{"compound": "ordered NiGe0.5Si0.5", "space_group": "#11", "system": "at a pressure of 6 GPa", "method": "DFT (r2SCAN)", "total density of states (TDOS) at E_F [states/eV per atom]": 0.238}
{"compound": "spinel Ga2MgO4", "space_group": "#227", "system": "-3% equibiaxial strain in (001)", "method": "DFT-PBE", "energy difference ΔE with respect to the unstrained lattice [meV per atom]": 12.39, "average in-plane stress (σ_xx + σ_yy)/2 (tensile > 0) [GPa]": -6.239}
{"compound": "WSiC2", "space_group": "#156", "method": "DFT-PBEsol", "D(E) averaged from about 0.4 eV below to about 0.4 eV above E_F [states/eV per atom]": 0.331}
{"compound": "Pt3PdGeSi3", "space_group": "Pm", "system": "at 5 GPa", "method": "PET-OMat-S (machine-learned potential)", "average volume per atom [A^3/atom]": 15}